DFT results

[DD-RSH-CAM] GaAl3P4 (space group P-43m), C on Ga's site, an ordered alloy (remark: a charge may not be stable; this method missed its lab check on levels): emission FWHM at 300 K for hole capture in charge state 0 = 0.25 eV
[HSE06] cubic Sc2O3, interstitial cobalt (Co_i) (remark: a lower state may be missing; this method missed its lab check on levels): spectral width of the emission at T = 300 K (e⁻ capture, initial q = +2) = 0.65 eV
[DD-RSH-CAM] InAlP2 (space group P-4m2), interstitial tungsten (W_i) (remark: a lower state may be missing; this method missed its lab check on levels): emission FWHM at 300 K for hole capture in charge state 0 = 0.24 eV
[HSE06] HfZrO4 (space group Cmmm), substitutional rhenium impurity at the hafnium site (Re_Hf): spectral width of the emission at T = 300 K (e⁻ capture, initial q = +1) = 0.70 eV
[DD-RSH-CAM] rhombohedral YOF (space group R-3m), substitutional silicon impurity at the oxygen site (Si_O) (remark: an unsure finite-size correction): emission FWHM at 300 K for hole capture in charge state +5 = 0.72 eV
[DD-RSH-CAM] Ga7AlAs8 (space group F-43m), substitutional chromium impurity at the aluminum site (Cr_Al), alloy with an ordered atomic arrangement (remark: may be too deep; this method missed its lab check on levels): spectral width of the emission at T = 300 K (e⁻ capture, initial q = 0) = 0.21 eV
[HSE06] zircon-type HfSiO4, substitutional carbon impurity at the hafnium site (C_Hf): emission FWHM at 300 K for hole capture in charge state -1 = 1.20 eV
[HSE06] LiNbO3-type LiTaO3, interstitial carbon (C_i) (remark: a lower state may be missing; a charge may not be stable; this method missed its lab check on levels): emission FWHM at 300 K for hole capture in charge state -1 = 0.81 eV
[HSE06] alpha-Ga2O3, substitutional cerium impurity at the gallium site (Ce_Ga) (remark: not checked against measurements): emission FWHM at 300 K for hole capture in charge state 0 = 0.69 eV
[DD-RSH-CAM] zinc-blende ZnS, substitutional nitrogen impurity at the sulfur site (N_S) (remark: not converged with the cell's size; a lower state may be missing; this method missed its lab check on levels): spectral width of the emission at T = 300 K (e⁻ capture, initial q = 0) = 0.51 eV
[DD-RSH-CAM] Mg3CdTe4 (space group P-43m), substitutional carbon impurity at the cadmium site (C_Cd), alloy with an ordered atomic arrangement: spectral width of the emission at T = 300 K (e⁻ capture, initial q = +1) = 0.32 eV
[HSE06] Al2SbAs (space group P-4m2), Sn on Sb's site, an ordered alloy (remark: not checked against measurements): spectral width of the emission at T = 300 K (e⁻ capture, initial q = 0) = 0.29 eV
[HSE06] MgZnO2 (space group Pmc21), Ba on Zn's site, an ordered alloy: spectral width of the emission at T = 300 K (e⁻ capture, initial q = +1) = 0.60 eV
[HSE06] MgZnSe2 (space group P-4m2), substitutional vanadium impurity at the magnesium site, alloy with an ordered atomic arrangement (remark: this method missed its lab check on levels): emission FWHM at 300 K for hole capture in charge state 0 = 0.37 eV
[DD-RSH-CAM] rutile MgF2, substitutional gold impurity at the magnesium site (Au_Mg) (remark: this method missed its lab check on levels): spectral width of the emission at T = 300 K (e⁻ capture, initial q = +1) = 1.01 eV
[DD-RSH-CAM] Si2CN4 (space group Aea2), substitutional sodium impurity at the silicon site (Na_Si): spectral width of the emission at T = 300 K (e⁻ capture, initial q = -2) = 0.86 eV
[HSE06] rhombohedral LaAlO3 (space group R-3c), substitutional tantalum impurity at the aluminum site (Ta_Al): emission FWHM at 300 K for hole capture in charge state +1 = 0.72 eV
[DD-RSH-CAM] cubic La2O3 (space group Ia-3), interstitial titanium (Ti_i) (remark: a lower state may be missing; this method missed its lab check on levels): emission FWHM at 300 K for hole capture in charge state +3 = 0.80 eV
[DD-RSH-CAM] Zn4SeS3 (space group P-43m), substitutional carbon impurity at the selenium site (C_Se), alloy with an ordered atomic arrangement: emission FWHM at 300 K for hole capture in charge state -2 = 0.45 eV
[DD-RSH-CAM] Al7BN8 (space group Cm), substitutional potassium impurity at the boron site (K_B), alloy with an ordered atomic arrangement (remark: not converged with the cell's size): spectral width of the emission at T = 300 K (e⁻ capture, initial q = -1) = 0.69 eV
[DD-RSH-CAM] InAl3P4 (space group P-43m), Na on Al's site, an ordered alloy: spectral width of the emission at T = 300 K (e⁻ capture, initial q = -1) = 0.32 eV
[HSE06] trigonal Te, interstitial tungsten (W_i) (remark: an unsure finite-size correction; a lower state may be missing; this method missed its lab check on levels): emission FWHM at 300 K for hole capture in charge state 0 = 0.18 eV